An O atom (bonded to C, and to Hf of the surface; accepting an H bond from O) of intact adsorbed hexafluoroacetylacetone (enol) on amorphous HfO2 surface at a coverage of 6.7 F atoms per nm² (areal coverage of 0.84 per square nanometer) was studied in r²SCAN on r²SCAN+rVV10 geometries (remark: one small patch, and a learned potential made the glass; the surface is metastable, as it has a lower form; a bond of the surface opens), where its Bader charge of O (ground state) equals -1.23 e, its Bader charge of O (with the core hole, counting its charge) equals -0.71 e and its adsorbate's gain of Bader electrons with the core hole (which overstates the charge transfer) equals 0.31.

Within ωB97X-D3(BJ), the gas-phase addition W((CH3)3CN)2(N(CH3)2)2 + H2 → WH((CH3)3CNH)((CH3)3CN)(N(CH3)2)2 is found to have a Hirshfeld charge on the W in the first reactant of 0.65 e, a H-H distance (reacting bond in the second reactant) of 0.76 Å and a H-H Mayer bond order (reacting bond in the second reactant) of 1.00.

Within HSE06 on r²SCAN geometries, an O atom (bonded to 1 In and 2 Ga; 3.87 Å from the defect) at interstitial H (charge +1; as a hydroxyl; nearest metals Ga at 2.5 Å, Ga at 2.6 Å, Ga at 2.8 Å, Ga at 2.9 Å and In at 3.1 Å) in a-In-Ga-O (cation ratio In:Ga = 1:2) (remark: such values missed their lab check; a learned potential made the glass; includes a lasting rearrangement of the glass) is found to have a quadrupole coupling C_Q of ¹⁷O of 4.01 MHz.

In on Al's site near the interface of amorphous Al2O3 on amorphous In3GaZn2O8 (0.3 Å into the amorphous Al2O3 from interface 1, at a site bonded to 4 O) was studied in HSE (remark: one site in one model; shallow levels aren't counted; a charge may be bound only by the small cell), where its stable charge with the Fermi level at the VBM of amorphous In3GaZn2O8 equals 1 e and its stable charge with the Fermi level at the CBM of amorphous In3GaZn2O8 equals 0.00 e.

Within r²SCAN, a freestanding [110]-oriented nanowire, 1.33 nm in diameter, of titanium trialuminide (Al3Ti) (I4/mmm) (Strukturbericht D0_22, repeat of 48 atoms (Al36Ti12), at 300 K, conduction parallel to the wire, partitioned within atomic spheres) (remark: magnetic here, unlike the bulk, perhaps spuriously) is found to have a share of the ballistic conductance (on the undercoordinated atoms) of 60.0 %.

The complex formed by a Si substitutional on As and the As vacancy (Si_As–V_As) in ZB gallium(III) arsenide (q = +1, S = 1/2, approximate Cs symmetry) was studied in HSE (remark: this charge is never the stable one), where its net spin on all the As atoms equals 0.24 electrons, its net spin on all the Ga atoms equals 0.76 electrons and its net spin on all the Si atoms equals 0.00 electrons.

Within transition-state theory on RPBE with rev-vdW-DF2's prefactor, a single Ga atom adsorbed on clean RuAl(110) (remark: the same calculation in r2SCAN+rVV10 missed its lab check on barriers) is found to have a rate per path of hopping in the easiest direction (25 °C) of 300000 s⁻¹, a rate per path of hopping in the easiest direction (100 °C) of 9.2e+06 s⁻¹, a rate per path of hopping in the easiest direction (250 °C) of 4.5e+08 s⁻¹ and a rate per path of hopping in the easiest direction (400 °C) of 3.9e+09 s⁻¹.

Within LAK on r²SCAN geometries, an O atom (neighbours Ga at 1.84 Å (which has 4 O), Ga at 1.90 Å (4 O), Zn at 2.00 Å (4 O); 2.46 Å from the defect) at an O vacancy with one H 2.4 Å away (charge 0; as H on metal; the missing O was bonded to 1 Ga and 2 Zn; the metals nearest to the vacant site are Zn at 1.6 Å, Ga at 1.8 Å, Ga at 2.7 Å, Zn at 2.9 Å and Zn at 3.4 Å) in amorphous 1:3:6 indium-gallium-zinc oxide (remark: a learned potential made the glass; this form is never the stable one in HSE06) is found to have a net s spin on the atom (in its PAW sphere) of 0.004 electrons and a net p spin on the atom (in its PAW sphere) of 0.040 electrons.

Within r²SCAN+rVV10, the reaction Nb-O + H2S → Nb-SH + H-O of one molecule with one Nb-O bond in amorphous Nb2O5 (at one 3.39 Å bond picked for a low transition state, with the attacked Nb bonded to 5 O, and the leaving O to 2 Nb at angles of 113° and 134° to the bond, in the product) (remark: a learned potential made the glass; other bonds change too; the attacked bond doesn't fully break) is found to have a Bader charge of the attacked Nb of 2.72 e, a Bader charge of the leaving O of -1.26 e, a Bader charge of the molecule's S of -0.48 e and a Bader charge of the transferred H of 0.67 e.

The complex formed by a Ca substitutional on Al and the N vacancy (Ca_Al–V_N) in wurtzite aluminum nitride (P63mc) (charge +1, spin 1/2, about Cs symmetry, nucleus: N with 4 Al at 1.85 to 1.91 Å, 1.85 Å from the atom with the most spin, mean of 2 alike) was studied in HSE, where its principal ¹⁴N hyperfine value (smallest in size) equals 6.07 MHz, its principal ¹⁴N hyperfine value (middle in size) equals 6.16 MHz, its principal ¹⁴N hyperfine value (largest in size) equals 11.8 MHz and its core-polarization part of the isotropic ¹⁴N hyperfine coupling equals -1.67 MHz.

Se_S–V_S complex with both defects in the same S plane of free-standing monolayer 2H-WS2 was studied in rev-vdW-DF2 (remark: such values missed their lab check), where its transition level above valence band (0/-1) equals 1.74 eV, its transition level below conduction band (0/-1) equals 0.12 eV and its transition level relative to the vacuum level (0/-1) equals -4.19 eV.

Cu on Zn's site next to S on O's site in wurtzite ZnO (P63mc) (charge +2, spin 1/2, about C1 symmetry, nucleus: S with 1 O at 1.65 Å, 1 Cu at 2.18 Å and 2 Zn at 2.38 to 2.41 Å, part of the defect, 2.18 Å from the atom with the most spin) was studied in r²SCAN on HSE06 geometries (remark: the isotropic part lacks core polarization), where its isotropic ³³S hyperfine coupling a equals 46.4 MHz and its axial ³³S hyperfine coupling b (A∥ = a + 2b) equals 24.9 MHz.